Computed values

[HSE06 on r2SCAN geometries] glassy InGaZnO₄, O atom (bonded to 1 In, 1 Ga and 1 Zn; 2.87 Å from the defect) at interstitial H (charge +1; as a hydroxyl; nearest metals In at 2.4 Å, Zn at 2.5 Å, Zn at 2.6 Å, In at 2.6 Å and Ga at 2.7 Å) (remark: such values missed their lab check; a learned potential made the glass): ¹⁷O QCC (C_Q) = 5.63 MHz